We ran r2SCAN+rVV10 on SrY2Al2Ge2Te3 (Cm) and found that its shear modulus is 34 GPa and its Young's modulus is 82 GPa. When Ce7Y2Pt2Pa2O24 (Imm2) is calculated with r2SCAN meta-GGA, the shear modulus is 73 GPa and the Young's modulus is 194 GPa. When Ti2BP (P63/mmc) is calculated with r2SCAN meta-GGA, the shear modulus is 104 GPa and the Young's modulus is 257 GPa. When Mn<sub>2</sub>Pt<sub>5</sub>Cu (Cmmm) is calculated with r2SCAN meta-GGA, the shear modulus is 84 GPa and the Young's modulus is 222 GPa. We ran r2SCAN meta-GGA on Co<sub>2</sub>MnN<sub>3</sub> (I-4m2) and found that its shear modulus is 59 GPa and its Young's modulus is 159 GPa. When Y<sub>6</sub>In<sub>3</sub>O<sub>2</sub> (I4/mmm) is calculated with r2SCAN+rVV10, the shear modulus is 34 GPa and the Young's modulus is 88 GPa. We ran r2SCAN meta-GGA on TiNbCuZnGa<sub>4</sub> (P4/mmm) and found that its shear modulus is 80 GPa and its Young's modulus is 200 GPa. We ran r2SCAN+U on Al<sub>3</sub>TiO<sub>6</sub> (P1) and found that its shear modulus is 126 GPa and its Young's modulus is 321 GPa. We ran r2SCAN meta-GGA on Ti<sub>4</sub>GaGe<sub>3</sub>Sb<sub>3</sub>Te (P4/nmm) and found that its shear modulus is 74 GPa and its Young's modulus is 178 GPa. When BiReO<sub>4</sub> (Cmcm) is calculated with r2SCAN meta-GGA, the shear modulus is 68 GPa and the Young's modulus is 177 GPa. We ran r2SCAN meta-GGA on Ca23ZrW7PoO48 (P-1) and found that its shear modulus is 68 GPa and its Young's modulus is 175 GPa. We ran r2SCAN meta-GGA on AgInSi2O6 (C2/c) and found that its shear modulus is 50 GPa and its Young's modulus is 131 GPa.